DD-PBE0 on HSE06 geometries predicts that Li_Mg–N_O in MgO (charge +3, spin 1/2, about Cs symmetry, nucleus: Mg with 5 O at 1.95 to 2.14 Å and 1 N at 2.34 Å, 2.34 Å from the atom with the most spin, mean of 2 alike) has a quadrupole coupling eQVzz/h of ²⁵Mg of 7.09 MHz and a net spin on the atom (in its Voronoi cell) of 0.004 electrons.
r2SCAN ΔSCF on r2SCAN+rVV10 geometries gives a surface Cu atom (bonded to O, and to Cl of the adsorbate; 0.7 Å below the adsorbate-free surface's top heavy atom; Cu-O 1.88 Å, Cu-adsorbate Cl 2.23 Å) beside reacted Si(nPr)Cl3 (split into C3H7Cl2Si (on Cu and O) and Cl (on Cu)) on pristine Cu2O(111) (surface concentration Γ = 0.81 nm⁻²) (remark: its lab check passed, but had no case like this; another termination may be more stable; the surface is metastable, as it has a lower form; includes a rearrangement of the slab; other products may be lower; less sure for a transition metal in a compound) a core-level Cu 2p3/2 binding-energy shift (relative to the substrate's own line) of 0.41 eV, an initial-state part of the Cu 2p3/2 shift (relative to the substrate's own line) of -0.25 eV and a final-state (screening) part of the Cu 2p3/2 shift (relative to the substrate's own line) of 0.66 eV.